Calculated properties

Task: estimate the LDA result for CdCu₂S₂SiTe₂ (Fmm2) (remark: doubtful: it includes the strain energy of another functional's geometry).
Answer: energy of mixing from Cu2CdSiS4 and Cu2CdSiTe4 in the I-42m structure 57.39 meV/atom